Calculated properties

## Mg2CdZnS4 [I-42m], -1.2% biaxial strain in the (001) plane
DFT (PBE) results
volume: 22.8 Å3/atom